DFT results

Q: What does r2SCAN+rVV10 give for a surface Si atom (bonded to 3 Si, and to Cl of the adsorbate; 0.4 Å below the adsorbate-free surface's top heavy atom; one of 2 alike) beside intact adsorbed AlCl3 on bare Si(100), with buckled dimers (p(2×2)) (coverage 0.85 per nm²)?
A: The smallest bonded Si–Si distance is 2.36 angstrom, the d<sub>max</sub>(Si–Si) is 2.40 angstrom and the Si(surface)-Cl(adsorbate) bond distance is 2.38 angstrom.